First-principles data

Crystal; Space group; Case; Theory; Remark; Result
reaction H₂* + F* → HF* + H* on Al-terminated Al₃Ta(110); -; -; optB88-vdW//rev-vdW-DF2; the same calculation in rev-vdW-DF2 missed its lab check; Ea relative to separately adsorbed reactants 1.60 eV
Nb(CH₃O)* + H* → Nb* + CH₃OH* step on the Si-terminated (101̄2) facet of NbSi₂; -; -; r²SCAN+rVV10//rev-vdW-DF2; "the same calculation in rev-vdW-DF2 missed its lab check; a much lower path may exist"; Ea relative to separately adsorbed reactants 2.62 eV
WSi₂; I4/mmm; free-standing (110) nanofilm (thickness 2.27 nm), 10 atomic layers; PBEsol on rescaled r²SCAN geometries; not checked against measurements; "formation energy per atom relative to the parent bulk crystal at 0 K 0.188 eV per atom; effective surface energy γ_eff at 0 K (excess energy per nominal area) 2.56 J m-2"
gas-phase reaction SnMe2F2 → SnMe2F + F; -; -; r²SCAN-D4//PBE0-D3(BJ); -; reaction enthalpy for bond cleavage at 298 K 501.0 kJ mol⁻¹
gas-phase dissociation HfH(NMe2)3⁻ → HfH(NMe2)2 + NMe2⁻; -; -; ωB97M-V//ωB97X-D3(BJ); "not checked against measurements; more diffuse functions might bind the anion more; the ion is at best metastable"; energy of dissociation at 0 K 3.17 eV
polar Pca2₁ phase of ZrO₂ with 6.25 cat.% La and 6.25 cat.% Ta; -; (001) film at -2% biaxial strain, one quasi-random Zr28La2Ta2O64 cell; DFT-PBEsol; not checked against measurements; "mean static dielectric constant at fixed strain 26.9; clamped out-of-plane dielectric constant of the film (static) 29.8; mean electronic dielectric constant 5.55; static dielectric constant for E ∥ a (long axis), clamped cell 22.5; strain-clamped static dielectric constant εbb 28.5; εc at fixed strain (static, polar axis) 29.8"
C–C bond cleavage (C2* → 2 C*) on the Si-terminated (110) surface of Mo₃Si; -; -; rev-vdW-DF2; not checked against measurements; reaction energy relative to isolated adsorbed species, without coadsorbate interactions 1.40 eV
gas-phase H₂O activation by Ru(C₆H₆) through oxidative addition to yield RuH(C₆H₆)(OH); -; -; PW6B95-D3(BJ)//ωB97X-D3(BJ) (ωB97X-V for some structures); the same calculation in ωB97M-V missed its lab check on activation energies; ΔH‡(298 K) relative to separated reactants on the triplet surface 43.2 kJ mol⁻¹
hydroxylated m-ZrO₂(1̄11) slab carrying 4.5 bridging OH per nm²; -; reaction O-H* + Ru(EtCp)(NC4H4) → O-Ru(EtCp)* + pyrrole (Ru(EtCp)(NC4H4) = (ethylcyclopentadienyl)(pyrrolyl)ruthenium), 1.33 nm² cell; r²SCAN+rVV10; not checked against measurements; "ΔE_rxn (separated reactants → adsorbed products) -1.05 eV; E(separated products) − E(separated reactants) 0.06 eV; energy of the separated products relative to the separated reactants, with surface annealing -0.05 eV; ΔE_des (gaseous product) 1.11 eV"
wurtzite-type GaN with lithium substituted on 8.33% and tantalum on 8.33% of the cation sites; -; stress-free, one quasi-random Ga40Li4Ta4N48 cell; DFT-PBEsol; not checked against measurements; "κ⊥ (static, perpendicular to c, fixed strain) 11.45; ε∥(0) for E ∥ c at fixed strain 15.92"
SiBCN (amorphous, 8 at% H, model formula Si₂₈B₂₄N₅₄C₈H₁₀); -; reaction B-C + H2O → B-OH + H-C of one molecule with one B-C bond, at one 1.55 Å bond picked as typical, with the attacked B bonded to 2 N and 1 C, and the leaving C to 2 B and 2 Si at angles of 99°, 111° and 118° to the bond; transition-state theory on r²SCAN+rVV10; "not checked against measurements; the glass is a bond-switching model; this glass's gap and easiest reactions may be those of defects; may be several orders of magnitude too high; no tunnelling or back reaction"; "log10 of the first-order rate constant in s⁻¹ at 25 °C for a molecule adjacent to the bond -20.9; reaction rate per bond at 25 °C in equilibrium with a gas reservoir at 1 bar (log10 of the value in s⁻¹) -20.9"
organosilicate glass (SiCOH) with CH3/Si = 1/3 (Si₃₀C₁₀O₅₅H₃₀ model); -; one NO molecule; rev-vdW-DF2 on r²SCAN+rVV10 geometries; "not checked against measurements; the glass is a bond-switching model; the search can miss sites where the gas takes an electron or reacts; in some cells the gas only turns or shifts at the saddle, or the top is approximate, as no saddle converged, or the barrier is only a lower bound for its path"; median permeation barrier over 5 cells (highest point on the lowest-barrier path through the glass, relative to the free gas) 0.38 eV
amorphous Al2O3 with 7.2 OH per nm²; -; "tricarbonyl(trimethylenemethane)ruthenium adsorbed on a full inhibitor layer of acetylacetone (enol) (bound by Hacac + OH* → C5H7O2* + H2O; 3.6 per nm²), 1.11 nm² cell"; transition-state theory on r²SCAN+rVV10; "not checked against measurements; one patch of a glass that a learned potential made; the slab has a lower form; with estimated vibrations"; log10 of the molecular desorption rate constant in s⁻¹ at 150 °C 12.0
clean Cu(111) surface; -; "reaction [C4H4N]* + Hf(NMe2)4 → NMe2* + [C4H4N]Hf(NMe2)3* (Hf(NMe2)4 = tetrakis(dimethylamido)hafnium) at a full inhibitor layer of pyrrole (bound by pyrrole → C4H4N* + ½ H2; 4.0 per nm²), 1.48 nm² cell"; r²SCAN+rVV10; not checked against measurements; "saddle-point energy relative to the isolated reactants 0.96 eV; activation barrier from the adsorbed state 1.78 eV"
the reaction CH3NHCCH2* → CH2CNHCH2* + H* on Rh(111); -; -; RPBE//rev-vdW-DF2; not checked against measurements; reaction energy relative to isolated adsorbed species, without coadsorbate interactions 0.09 eV
ZrCl; R3̄m; r2SCAN structure; LAK + Boltzmann transport with a constant mean free path; "not checked against measurements; without dispersion, so weakly bound layers or chains may lie too far apart; the lattice has imaginary phonons at 295 K in one or more functionals"; "relative resistivity change in a transverse magnetic field (orbital effect, averaged over three axes, B times mean free path of 100 T nm) 1.5 %; relative resistivity change in a transverse magnetic field (orbital effect, averaged over three axes, B times mean free path of 1000 T nm) 83 %; longitudinal orbital magnetoresistance Δρ/ρ at Bℓ = 100 T nm, averaged over three axes 0.30 %; longitudinal orbital magnetoresistance Δρ/ρ at Bℓ = 1000 T nm, averaged over three axes 2.2 %"
amorphous SiO₂ film surface with an areal OH density of 4.1/nm²; -; "MoCl5 adsorbed on a full inhibitor layer of 1,2,4-triazole (bound by triazole + OH* → C2H2N3* + H2O; 3.4 per nm²), 1.45 nm² cell"; transition-state theory on HSE06-D3(BJ)//r²SCAN+rVV10; "not checked against measurements; one patch of a glass that a learned potential made; the slab has a lower form; with estimated vibrations"; "Arrhenius Ea for molecular desorption at 400 °C 1.45 eV; log10 of the molecular desorption rate constant in s⁻¹ at 250 °C 4.6; log10 of the molecular desorption rate constant in s⁻¹ at 400 °C 7.7; log10 of the molecular desorption rate constant in s⁻¹ at 550 °C 9.7"
V_O in amorphous In-Ga-O (In:Ga = 2:1 at. ratio); -; mean over samples, Fermi level at the conduction band minimum, against ½O2; DFT-HSE06; "a learned potential made the glass; not checked against measurements"; "formation energy at the most stable site in charge state +2 1.31 eV; formation energy at the most stable site in charge state 0 2.34 eV"
N(CH₃)₃_ad → CH₃N(CH₂)CH₃_ad + H_ad on Al-terminated γ-TiAl (110); -; -; r²SCAN+rVV10//rev-vdW-DF2; "not checked against measurements; the slab's lower magnetic state isn't used"; reaction energy relative to isolated adsorbed species, without coadsorbate interactions 0.04 eV
amorphous Si₃N₄ with NH₂ and NH surface densities of 4.3 and 4.3 nm⁻², respectively; -; "C atom (in C3H9Si; bonded to 3 H and Si; one of 3 alike) of reacted SiHMe3 (split into C3H9Si (on N) and H (on Si)), coverage 0.86 per nm²"; HSE06 ΔSCF on r²SCAN+rVV10 geometries; "not checked against measurements; one small patch, and a learned potential made the glass; the surface is metastable, as it has a lower form; other products may be lower"; core-level C 1s binding-energy shift (relative to C bonded to 3 H and Si in gaseous SiHMe3) -1.30 eV
gas-phase reaction SiCl3(CH2CH2CH3) + Si(NH2)3 → SiCl2(CH2CH2CH3) + SiCl(NH2)3; -; "second reactant: a molecular model of a K centre, which is a threefold Si with an unpaired electron; surface modeled: silicon nitride"; PW6B95-D3(BJ)//ωB97X-D3(BJ); not checked against measurements; enthalpy barrier at 298 K with respect to the free reactants on the doublet potential energy surface 22.4 kJ mol⁻¹
Ta₃B₂; P4/mbm; -; RPBE; not checked against measurements; "combined area of the spin-up and spin-down Fermi surfaces 20.1 Å⁻²; Fermi velocity averaged over the Fermi surface 6.50 ×10⁵ m/s; N(EF) 0.267 states/(eV atom)"
OH-terminated disordered RuO₂ layer on Ru(0001) at 3.8 OH/nm², modelling native ruthenium oxide; -; "reaction [C4H9S]* + Ru(tmm)(CO)3 → [C4H9S]Ru(tmm)(CO)2* + CO (Ru(tmm)(CO)3 = tricarbonyl(trimethylenemethane)ruthenium) at a full inhibitor layer of butanethiol (bound by BuSH + OH* → C4H9S* + H2O; 3.8 per nm²), less one molecule per cell,, 1.57 nm² cell, gas at 10 Pa"; transition-state theory on r²SCAN+rVV10; "not checked against measurements; an unconfirmed saddle; one patch of a glass that a learned potential made; the reference layer relaxed to a lower form; with estimated vibrations"; "kB T² d ln k/dT for the reaction from the adsorbed state at 250 °C 1.98 eV; log10 of the prefactor of the reaction from the adsorbed state in s⁻¹ at 250 °C 12.4; log10 of the forward rate constant from the adsorbed state (s⁻¹) at 250 °C -6.6; log10 of the rate constant of the reverse reaction in s⁻¹ at 250 °C 5.2"
the reaction Ti(N(CH3)2)3(Cp)* + H* → Ti(N(CH3)2)2(Cp)* + HN(CH3)2* on Al-terminated Al3Ti(110); -; -; r²SCAN+rVV10//rev-vdW-DF2; "the same calculation in rev-vdW-DF2 missed its lab check; may include the slab's own magnetism; a lower path, on which other bonds change too, may exist; only an estimate, as no saddle converged"; Ea relative to separately adsorbed reactants 1.18 eV
tetragonal MoB; -; r2SCAN structure; r²SCAN + Boltzmann transport with a constant relaxation time; this method missed its lab check on Hall coefficients for a constant mean free path; "295 K ordinary Hall coeff. (low field, B along a, − for electrons, + for holes) -1.19 ×10⁻¹⁰ m³/C; low-field ordinary Hall coeff. (295 K, B ∥ c, n-type negative) -0.309 ×10⁻¹⁰ m³/C; direction-averaged ordinary low-field Hall coefficient RH at 295 K (negative for electrons) -0.895 ×10⁻¹⁰ m³/C"
gaseous GaEt2Cl; -; name: chlorodiethylgallium; binary-encounter-Bethe (BEB) theory on Hartree-Fock orbitals with an ωB97M-V threshold; not checked against measurements; "electron-impact ionisation rate coefficient for Maxwellian electrons at kT = 2 eV 3.4e-16 m³/s; electron-impact ionisation rate coefficient for Maxwellian electrons at kT = 3 eV 3e-15 m³/s; electron-impact ionisation rate coefficient for Maxwellian electrons at kT = 5 eV 2.1e-14 m³/s; electron-impact ionisation rate coefficient for Maxwellian electrons at kT = 10 eV 1.2e-13 m³/s"
ZrHfO₄; Pc; C at the O position complexed with C at the O position (C_O–C_O), polar orthorhombic phase, Hf and Zr in alternate (001) planes, charge -2, on the O site with 2 Hf at 2.12 to 2.24 Å and 2 Zr at 2.15 to 2.26 Å and the O site with 2 Zr at 2.03 to 2.16 Å and 1 Hf at 2.13 Å, atom: C with 1 C at 1.52 Å, 3 Zr at 2.16 to 2.74 Å and 1 Hf at 2.24 Å, part of the defect; PBEsol ΔSCF on r²SCAN geometries; such values missed their lab check; C 1s XPS chemical shift vs. C on the O site (q = -2) 1.70 eV
gas-phase dissociation MoCl5(OMe2) → MoCl5 + Me2O; -; -; PBE0-D3(BJ)//ωB97X-D3(BJ); not checked against measurements; BDE at 0 K 0.60 eV
4H-SiC; P63mc; S on Si's site, 4H polytype, charge 0, on the Si site with 4 C at 1.88 to 1.89 Å, atom: C with 1 S at 1.80 Å and 3 Si at 1.87 to 1.95 Å, 1.8 Å from the defect; r²SCAN ΔSCF; such values missed their lab check; "C 1s BE shift referenced to the same crystallographic site in the pristine host 1.27 eV; C 1s binding energy minus its site-averaged value in the defect-free lattice 1.25 eV; initial-state C 1s binding-energy shift with respect to the corresponding site in the pristine crystal 1.42 eV; final-state relaxation contribution to the C 1s BE shift from the perfect-lattice value at the same site -0.15 eV"
hydrolysis of the Si–N bond in the SiBN cluster model Si(OH)₃-NHBH₂ by H2O in aqueous solution; -; 3 further explicit waters, in pure water, an alternative to the lowest path found, direct path with no adduct; ωB97M-V/SMD//B3LYP-D4; "this method missed its lab check; ωB97M-V's Si-N barriers are far below those from measured etch rates"; maximum Gibbs energy rise from the reactants or any minimum to a later transition state at 25 °C 113.8 kJ mol⁻¹
the gas-phase reaction Ir(allyl)(CO)2 + NH3 → Ir(NH2)(CO)2 + propene; -; -; r²SCAN-D4//PBE0-D3(BJ); not checked against measurements; enthalpy change of the reaction at 298 K 65.7 kJ mol⁻¹
amorphous In-Zn oxide (In:Zn = 1:3); -; O atom (bonded to 1 In and 3 Zn at 1.99 to 2.17 Å), defect-free, quenched sample 3; r²SCAN with semicore states; "such values missed their lab check; a learned potential made the glass"; ¹⁷O C_Q -2.49 MHz